Calculated properties

According to PBE+D3(BJ), a Sb_Sn center in alpha-SnO in P4/nmm (under +0.5% of biaxial strain in the (001) plane, 25% Sb) has a density of states within about 0.4 eV of the Fermi level of 0.215 states/eV per atom. At the DFT (PBEsol) level, a neutral Si_Co center in CaF2-type CoSi2 (24-atom cell) shows a density of states within about 0.4 eV of the Fermi level of 0.265 states/eV per atom.